First-principles data

crystal & space group & system & functional & result & experimental value \\
\hline
Li2FeSiO4 & P21/c & - & r2SCAN+U & largest atomic moment 3.33 μB; magnetisation 0.00 T; lead of parallel spins over the best other order -5 meV per magnetic atom & - \\
monoclinic Y₃Pd₂Zn₂Si₄ & C2/m, No. 12 & - & r2SCAN & shear modulus 75 GPa; Young's modulus 184 GPa & - \\
tetragonal ThSnOS₂ & P4/nmm, No. 129 & compare: mixture & RPBE against the same mixture & energy in RPBE above the mixture of its competing phases 34 meV per atom & - \\
orthorhombic BiCuSeBr₂ & Pnma, No. 62 & - & HSE06+D3 & energy of formation -0.53 eV per atom & - \\
LaI5 & I4122 & - & r2SCAN & energy of formation -1.12 eV per atom & - \\
orthorhombic RbAg₂VS₄ & Ama2, No. 40 & - & HSE06 & computed least direct gap 2.00 eV & - \\
tetragonal Cs₂BaBr₄ & I4̄2d, No. 122 & - & PBE & density 4.16 g/cm³; energy above competing phases 36 meV/atom; cohesive energy 3.23 eV/atom & Cs2BaBr4 (phase not stated): density 4.4 g/cm³ (Eu-doped) \\
tetragonal Li₂MnN₂ & I4̄, No. 82 & - & HSE06 & computed band gap 0.00 eV & - \\
tetragonal K₂CuCoO₄ & I4̄, No. 82 & - & HSE06 & band gap by HSE06 2.46 eV & - \\
Nb2IrZn3 & P63/mmc & - & r2SCAN & density 10.64 g/cm³; cohesive energy 4.37 eV/atom; states at Fermi level 0.51 per eV per atom & - \\
TiBe2Zn & R-3m & - & PBEsol & largest atomic moment 0.57 μB; magnetisation 0.15 T; size of the spin polarisation at Fermi level 29 %; lead of parallel spins over the best other order 5 meV per magnetic atom & - \\
monoclinic Na₂WCl₆ & P2₁/c, No. 14 & - & r2SCAN+U & net moment 0.00 μB per atom & - \\